First-principles data

## a-InGaZnO4 obtained at a quenching rate of 270 K ps⁻¹, In atom (bonded to 6 O; 2.69 Å from the defect) at interstitial H (charge -1; as a hydroxyl; nearest metals Zn at 2.5 Å, In at 2.7 Å, Ga at 2.9 Å, In at 3.0 Å and In at 3.0 Å)
HSE06 on r2SCAN geometries results
remark: such values missed their lab check, which had only other elements; a learned potential made the glass; it may ionize in a larger cell; metals trap two of the electrons, and in HSE06 such forms are almost never as stable as charge +1
¹¹⁵In C_Q: 103 MHz

## amorphous SiO2 with 4.1 OH groups/nm², surface O atom (bonded to H and Si, and to Ti of the adsorbate; donating an H bond to O; 0.6 Å below the adsorbate-free surface's top heavy atom) beside intact adsorbed TiF4, adsorbed at a surface density of 0.69 × 10¹⁴ per cm²
r2SCAN ΔSCF on r2SCAN+rVV10 geometries results
remark: its lab check passed, but had no case like this; one small patch, and a learned potential made the glass; the surface is metastable, as it has a lower form
BE(O 1s) relative to E_vac of the surface prior to adsorption (single-line experimental calibration): 538.56 eV
O 1s core-level shift with respect to the substrate line: 0.35 eV
O 1s XPS shift due to initial-state effects, measured from the substrate's own peak: 0.06 eV
ΔBE_final(O 1s) vs. substrate peak: 0.29 eV

## baddeleyite-type HfO2, Sr dopant on a Hf site, lowest-energy structure taken separately for each charge
DFT (r2SCAN) results
remark: not checked against measurements
relaxation volume in charge state -2 with the Fermi level at the valence band maximum: 15.1 Å^3
relaxation volume (charge state -2, electron reservoir at the CBM): 13.3 Å^3
strain derivative of the defect formation energy, dE_f/dε, for biaxial tension in the (001) plane, q = -2, EF at the VBM: -314 meV/%
strain derivative of the defect formation energy under uniaxial tension along [100], charge state -2, Fermi level at the VBM: -158 meV/%

## amorphous phase of In-Ga-Zn-O with 5:1:6 cation stoichiometry, O atom (bonded to 2 In and 2 Zn; 2.66 Å from the defect) at an O vacancy holding one H (charge -1; as H on metal; the missing O was bonded to 2 In and 2 Zn; nearest metals Zn at 1.8 Å, In at 2.0 Å, Zn at 2.3 Å, In at 2.7 Å and In at 3.7 Å)
DFT (r2SCAN) results
remark: such values missed their lab check; a learned potential made the glass; it may ionize in a larger cell; metals trap two of the electrons, and in HSE06 such forms are almost never as stable as charge +1
C_Q(¹⁷O): -2.66 MHz
ηQ: 0.86

## gaseous SrH, name: strontium monohydride
ωB97M-V//ωB97X-D3(BJ) results
remark: not checked against measurements
IP_vert: 5.22 eV
AIE: 5.18 eV
electron affinity (vertical): 0.80 eV
adiabatic electron affinity: 0.85 eV
vertical detachment energy (VDE) of the anion: 0.87 eV

## reaction CH2CHCH2* + O* → CH2CHCH* + OH* on the Mo(110) surface
rev-vdW-DF2 results
remark: not checked against measurements
surface reaction energy ΔE, each adsorbate in its own cell: 0.74 eV

## Co6 cluster on Ru(0001), most stable isomer lying flat on the surface
r2SCAN+rVV10 results
d_min(Co-Co) in the cluster: 2.50 Å
closest contact with a surface Ru atom: 2.44 Å
Bader net charge on the supported cluster (positive = electron-deficient): 0.74 e
net spin magnetization of the cluster by Hirshfeld partitioning: 12.6 Bohr magnetons
cluster–support adhesion energy, E_adh (gas-phase cluster fixed in the adsorbed geometry as reference, positive for binding): 15.24 eV

## Si, Te–vacancy pair, spin magnetic moments of 2 and 1 μB in charge states 0 and -1, respectively
DD-r2SCAN results
remark: the spin is unsure; from an extrapolated curve; such barriers missed their lab check, and real ones can be far lower
classical barrier for electron capture at charge state 0 (configuration-coordinate diagram): 0.00 eV
height of the crossing point above the initial-state minimum in the configuration coordinate diagram, hole capture at q = -1: 1.19 eV

## dmap adsorbed on Al-terminated θ-CuAl2(001) precovered with 2.7 dmap per nm², 1.83 nm² cell, dmap: 1-dimethylamino-2-propoxide
r2SCAN+rVV10//rev-vdW-DF2 results
remark: the same calculation in rev-vdW-DF2 missed its lab check on clean surfaces; the surface itself rearranges; the layer rearranges into a higher form than its reference, and a lower one may exist; the search may have missed a lower arrangement of the layer
formation energy ΔEf with respect to gaseous CH4, H2O, NH3 and H2: 4.50 eV